First-principles data

| Compound | Symmetry | System | Theory | Remark | Magnetization M [μ_B/atom] |
|---|---|---|---|---|---|
| IrCo3 | P-6m2, No. 187 | (11-20)-oriented surface, 6.4 Å thick film | DFT (PBEsol) | - | 1.36 |
| rhodium metal (Rh) | - | (0001) surface slab, ~13 Å thick, outermost Rh replaced by Ni | hybrid DFT (HSE06) | - | 1.18 |
| Th3NpO4Se4 | I4mm, No. 107 | - | hybrid DFT (HSE06) | - | 0.25 |
| Co3Zn | R-3m, No. 166 | (10-10)-oriented surface, 5.8 Å thick film | DFT (r2SCAN) | - | 1.36 |
| Rb2LiCrBr6 | P-3m1, No. 164 | (10-10)-oriented surface, 6.3 Å thick film | PBEsol+SOC | - | 0.30 |
| Hf2Mn3Fe | P63/mmc | - | DFT (PBEsol) | - | 0.39 |
| CeNi2P2 | I4/mmm, No. 139 | (100)-oriented surface, 3.9 Å thick film | PBEsol+SOC | - | 0.21 |
| MnPdS2 | R-3m, No. 166 | (11-20)-oriented surface, 4.7 Å thick film | vdW-DF2 | - | 0.84 |
| VSi2O6 | C2/c, No. 15 | (001)-oriented surface, 10.0 Å thick film | hybrid DFT (HSE06) | - | 0.11 |
| NbCo3NiAg | R3m, No. 160 | - | AM05 | - | 0.36 |
| Fe2Ir3Zn | P4/mmm | - | DFT (LDA) | - | 0.58 |
| CoAl5 | P-3m1, No. 164 | - | DFT (LDA) | - | 0.08 |
| FeRh2Al3 | P4/mmm, No. 123 | (110)-oriented surface, 4.1 Å thick film | hybrid DFT (HSE06) | - | 0.38 |
| MnFe2Pt8 | C2/m, No. 12 | - | DFT (PBEsol) | - | 1.05 |
| Cr12FeRu2 | I4/m, No. 87 | - | DFT (r2SCAN) | doubtful | 0.19 |
| VFe2Zn3 | P4/mmm | - | hybrid DFT (HSE06) | - | 1.08 |